BEEF-vdW on rev-vdW-DF2 geometries predicts that an ordered monolayer of the amine C6H7N (R-NH2 → RNH2*, R = phenyl) on bare Co(0001) (3.17 molecules per nm², 1 per cell) (remark: not checked against measurements; uncertain by about 0.2 μB) has a change in the ferromagnetic slab's spin moment on coating of -0.2 μB per molecule.